Q: What does r²SCAN give for an O atom (bonded to 1 In, 1 Ga and 1 Zn; 3.27 Å from the defect) at an O vacancy holding two H (charge +2; as one H on metal and a hydroxyl; the missing O was bonded to 2 Ga and 1 Zn; nearest metals Ga at 1.8 Å, Zn at 1.9 Å, Ga at 2.4 Å, In at 2.8 Å and Zn at 3.6 Å) in amorphous InGaZnO4 (cooled at 270 K/ps) (remark: not checked against measurements; a learned potential made the glass; includes a lasting rearrangement of the glass; without the cell's charged background, about 0.2 eV higher per unit of positive charge; with the core hole its sign may differ)?
A: The O 1s BE shift (initial state only) vs. mean O BE of the defect-free film is 0.04 eV and the O 1s BE shift (initial state only, same atom, defective minus pristine) is -0.23 eV.